Calculated properties

With PET-OMat-S (machine-learned potential), we obtain for Hg2GeO4 (Fddd) a directionally averaged lattice thermal conductivity κL at 300 K of 1.927 W m⁻¹ K⁻¹ and an average κL at 300 K (isotopically pure) of 1.935 W m⁻¹ K⁻¹.

With HSE06 hybrid DFT, we obtain for Sn₄Hg₂Se₅Te (P3m1, trigonal) a density of states within about 0.4 eV of the Fermi energy of 0.212 states/eV per atom.

Calculations on Ir₂NbHfCa (I4̄m2, tetragonal) with DFT (PBEsol) yield a mean atomic volume of 20.8 Å3/atom.

With MACE-MPA-0 (machine-learned potential), we obtain for PtSrO₃ (Imma, orthorhombic) (+2% equibiaxial strain in (100), other strain components zero) a min. optical phonon freq. at Γ (imag. as negative) of 60.07 cm^-1.

With PET-OMAD-S (machine-learned potential), we obtain for Nb₂TaB₆ (R3̄m, rhombohedral) an isotropic shear modulus μ (Hill approximation) of 186.6 GPa, a polycrystalline Young's modulus (Hill) of 451.1 GPa, an elastic stiffness constant C11 of 527.1 GPa, an elastic stiffness constant C12 of 105.3 GPa, an elastic stiffness constant C13 of 178.2 GPa and an elastic stiffness constant C33 of 360.5 GPa.

Calculations on Ti3Ge (I4/mmm) with PET-OMat-S (machine-learned potential) yield an isotropic shear modulus μ (Hill approximation) of 50.28 GPa, a polycrystalline Young's modulus (Hill) of 131.4 GPa, an elastic stiffness constant C11 of 149.9 GPa, an elastic stiffness constant C12 of 100.9 GPa, an elastic stiffness constant C13 of 92.64 GPa and an elastic stiffness constant C33 of 150.6 GPa.

Calculations on Rh₂MnSi (Fm3̄m, cubic) with HSE06 hybrid DFT yield a density of states within about 0.2 eV of the Fermi energy of 0.231 states/eV per atom, a spin polarisation near the Fermi level of 86.89 % and a largest local spin magnetic moment μ_spin of 4.133 Bohr magnetons.

Calculations on Ga₃AsSe₃Te₃ (R3m, rhombohedral) with DFT-LDA yield a ΔHf of -0.25 eV/atom.

With PET-OMat-S+D3(BJ) (machine-learned potential), we obtain for Cd3S2Se (Cmc21) a directionally averaged lattice thermal conductivity κL at 300 K of 5.822 W m⁻¹ K⁻¹ and an average κL at 300 K (isotopically pure) of 6.005 W m⁻¹ K⁻¹.

With r2SCAN meta-GGA, we obtain for ZnMgO₂ (P4/mmm, tetragonal) (1/1 superlattice) (remark: doubtful: two programs disagree under PBEsol) a lattice thermal conductivity κL along c at 300 K of 19.58 W m⁻¹ K⁻¹.

With PET-OMat-S+D3(BJ) (machine-learned potential), we obtain for Nb₂AsP (Pc, monoclinic) (strained +1.8% in shear between [100] and [010]) a min. optical phonon freq. at Γ (imag. as negative) of 137.6 cm^-1.

With WC, we obtain for SnHg5Se5Te (P3m1) a density of states within about 0.4 eV of the Fermi energy of 0.337 states/eV per atom.

With r2SCAN meta-GGA, we obtain for Cu₂AgAsTe₄ (I4̄2m, tetragonal) a mean atomic volume of 28.0 Å3/atom.

With EAM (force field), we obtain for Ag₂Au (C2/m, monoclinic) ((001) plane strained biaxially by -0.75%) a strain energy Es of 0.806 meV/atom and a half-trace of the in-plane stress tensor (compression negative) of -1.033 GPa.

In experiments on unstrained MoC0.5 (alloy, β, hexagonal, P63/mmc), the band gap is 0 eV (a metal, no gap). With DFT (PBEsol), we obtain for Mo₂C (Pnnm, orthorhombic) (using the Nb₂C cell parameters) a theoretical band-gap energy of 0.00 eV.

Calculations on Al₃Ru₂Mg (P4/mmm, tetragonal) with HSE06 hybrid DFT yield a density of states within about 0.2 eV of the Fermi energy of 0.186 states/eV per atom, an isotropic shear modulus μ (Hill approximation) of 96.23 GPa, a polycrystalline Young's modulus (Hill) of 230.4 GPa, an elastic stiffness constant C11 of 306.9 GPa, an elastic stiffness constant C12 of 86.52 GPa and an elastic stiffness constant C13 of 78.07 GPa.